Calculated properties

LAK on r2SCAN geometries gives an O atom (bonded to 3 In; 3.29 Å from the defect) at an O vacancy holding one H (charge -1; as H on metal; the missing O was bonded to 3 In and 1 Zn; nearest metals Zn at 1.6 Å, In at 2.0 Å, In at 2.3 Å, In at 2.5 Å and Ga at 3.6 Å) in InGaZnO$_4$ (amorphous) (remark: such values missed their lab check; a learned potential made the glass; metals trap two of the electrons, and in HSE06 such forms are almost never as stable as charge +1) a C_Q (e²qQ/h) of ¹⁷O of 4.25 MHz.